{"formula": "Ra4CaCu2O9C", "sg": "Amm2, no. 38", "xc": "r2SCAN+U", "remark": "Its Cu is formally divalent, but has no moment here. Opposed spins weren't tried, and may lie lower and have a far wider gap, so this state and its values may be false", "electrons per atom (filled shells, Cu 3d)": 9.3, "band centre from the valence band top (filled shells, Cu 3d) [eV]": -3.38, "electrons per atom (filled shells, C 2p)": 1.4, "band centre from the valence band top (filled shells, C 2p) [eV]": -7.14, "electrons per atom (filled shells, O 2p)": 5.2, "band centre from the valence band top (filled shells, O 2p) [eV]": -2.72}
{"formula": "Sr2NiPt3Al4", "sg": "P-4m2", "xc": "DFT (r2SCAN)", "field gradient Vzz (Sr) [×10²¹ V/m²]": 2.12, "field gradient's asymmetry (Sr)": 0.43, "quadrupole coupling size (Sr) [MHz]": 15.6, "highest NQR line (Sr) [MHz]": 2.57, "field gradient Vzz (Ni) [×10²¹ V/m²]": 2.60, "field gradient's asymmetry (Ni)": 0.00}
{"formula": "Rb3Np2S7", "sg": "Cmmm", "case": "237Np Mössbauer spectrum", "xc": "r2SCAN+rVV10", "isomer shift against NpAl2 (Np) [mm/s]": -27}
{"formula": "PuK2CsCl6", "sg": "R3, no. 146", "xc": "r2SCAN+U", "nearest neighbours (Pu–Cl) [Å]": 2.75, "nearest neighbours (K–Cl) [Å]": 3.06, "nearest neighbours (Cs–Cl) [Å]": 3.37}
{"formula": "AlZn2Y2", "sg": "Immm, no. 71", "xc": "DFT (r2SCAN)", "interband ε2 (3 eV)": 7.8, "interband ε2 (5 eV)": 7.5}
{"formula": "YBaSe2", "sg": "R3m, no. 160", "xc": "r2SCAN+rVV10", "resistivity times mean free path along worst axis [×10⁻¹⁶ Ω m²]": 34.4}
{"formula": "CrVHf", "sg": "Imma, no. 74", "xc": "DFT (r2SCAN)", "mean Bader charge (Hf) [e]": 1.05, "mean Bader charge (V) [e]": -0.20, "mean Bader charge (Cr) [e]": -0.86}
{"formula": "Ga5Cu3Ca2", "sg": "Ibam, no. 72", "xc": "DFT (r2SCAN)", "states at the Fermi level per eV per atom of its element (Ca 3d)": 0.34, "states at the Fermi level per eV per atom of its element (Cu 3d)": 0.099, "states at the Fermi level per eV per atom of its element (Ga 4s)": 0.041, "states at the Fermi level per eV per atom of its element (Ga 4p)": 0.39}
{"formula": "TaCr3Ag2S8", "sg": "Pmna, no. 53", "xc": "DFT (r2SCAN)", "energy above hull [meV/atom]": 0.0, "cohesive energy [eV/atom]": 4.30, "density [g/cm³]": 4.98, "formation energy with spin-orbit coupling [eV/atom]": -0.889}
{"formula": "Ti2BiN", "sg": "P63/mmc", "xc": "DFT (r2SCAN)", "field gradient Vzz (Ti) [×10²¹ V/m²]": 2.09, "field gradient's asymmetry (Ti)": 0.00, "quadrupole coupling size (Ti) [MHz]": 12.5, "highest NQR line (Ti) [MHz]": 2.68, "field gradient Vzz (Bi) [×10²¹ V/m²]": -55.8, "field gradient's asymmetry (Bi)": 0.00}
{"formula": "Rh6CaSiAs3", "sg": "P-6m2, no. 187", "xc": "DFT (r2SCAN)", "wavelength (dip in reflectance) [nm]": 570, "reflectance (dip in reflectance) [%]": 50}
{"formula": "Sr3Fe2N4", "sg": "Pnna", "xc": "DFT (r2SCAN)", "mean Bader charge (Sr) [e]": 1.43, "mean Bader charge (Fe) [e]": 1.20, "mean Bader charge (N) [e]": -1.68}
{"formula": "NbRb2I5Cl", "sg": "I4mm, no. 107", "xc": "r2SCAN+rVV10", "electron effective mass [m_e]": 1.30}
{"formula": "Fe2CoB2", "sg": "P4/mbm", "xc": "DFT (r2SCAN)", "shear modulus [GPa]": 157, "Young's modulus [GPa]": 387, "Poisson ratio": 0.23, "density [g/cm³]": 7.36, "hydrostatic bulk modulus [GPa]": 242, "universal anisotropy index": 0.35}
{"formula": "Nb2CuBa3O9", "sg": "C2/m, no. 12", "xc": "DFT (r2SCAN)", "electron effective mass [m_e]": 3.60}
{"formula": "Pu2K3O5F2", "sg": "P-1, no. 2", "xc": "r2SCAN+U", "nearest neighbours (Pu–O) [Å]": 2.09, "nearest neighbours (Pu–F) [Å]": 2.30, "nearest neighbours (K–F) [Å]": 2.60, "nearest neighbours (K–O) [Å]": 2.83}
{"formula": "PtFe3", "sg": "Pmmm, no. 47", "xc": "DFT (r2SCAN)", "nearest neighbours (Fe–Fe) [Å]": 2.52, "nearest neighbours (Fe–Pt) [Å]": 2.62}
{"formula": "ZrRuAs", "sg": "Pnma", "xc": "DFT (r2SCAN)", "resistivity times mean free path along worst axis [×10⁻¹⁶ Ω m²]": 21.4}
{"formula": "Sr12P5N2", "sg": "C2/m, no. 12", "xc": "r2SCAN+rVV10", "electrons outside the atoms per formula unit": 0.19}
{"formula": "RbCaN3H6", "sg": "C2/c, no. 15", "xc": "r2SCAN shifted to the HSE06 gap", "refractive index at 589 nm (perpendicular to the bc plane)": 1.63, "refractive index at 589 nm (along b)": 1.64, "refractive index at 589 nm (along c)": 1.70}
{"formula": "Al3La2Si4", "sg": "Cmce, no. 64", "xc": "DFT (r2SCAN)", "plasma frequency [eV]": 3.18, "rms Fermi velocity [×10⁵ m/s]": 4.92, "resistivity times mean free path [×10⁻¹⁶ Ω m²]": 27.6, "lowest plasma frequency [eV]": 1.98, "highest plasma frequency [eV]": 4.48, "resistivity times mean free path along best axis [×10⁻¹⁶ Ω m²]": 17.1}
{"formula": "Fe4Hf2ScGe4", "sg": "Immm, no. 71", "xc": "DFT (r2SCAN)", "states at the Fermi level per eV per atom of its element (Sc 3d)": 0.52, "states at the Fermi level per eV per atom of its element (Hf 5d)": 0.41, "states at the Fermi level per eV per atom of its element (Fe 3d)": 0.69, "states at the Fermi level per eV per atom of its element (Ge 4s)": 0.009, "states at the Fermi level per eV per atom of its element (Ge 4p)": 0.11}
{"formula": "NiZrScSi2", "sg": "C2/m, no. 12", "xc": "DFT (r2SCAN)", "volume [Å³/atom]": 16.0}
{"formula": "PtCa2Si3", "sg": "P6/mmm, no. 191", "xc": "DFT (r2SCAN)", "plasma frequency [eV]": 3.18, "rms Fermi velocity [×10⁵ m/s]": 5.46, "resistivity times mean free path [×10⁻¹⁶ Ω m²]": 27.9, "lowest plasma frequency [eV]": 2.86, "highest plasma frequency [eV]": 3.74, "resistivity times mean free path along best axis [×10⁻¹⁶ Ω m²]": 18.8}